Mg₃Cd₃S₅Se in #156, applied [11̄00]–[112̄0] shear of +4.5%
functional: SevenNet-l3i5 (machine-learned potential)
strain energy Es: 2.560 meV atom⁻¹
σ_shear: 0.727 GPa